Calculated properties

| Compound | Case | Functional | Remark | Segregation energy from its most stable site in bulk Mo (negative if bound) [eV] |
|---|---|---|---|---|
| interstitial O in a bcc Mo Σ27 (1 -4 1)/(-11 -4 5) asymmetric GB with 35.4° misorientation | rank 36 among 87 sites, lowest MLIP energy first, solute density 0.79 nm⁻² | r2SCAN | not checked against measurements | -1.49 |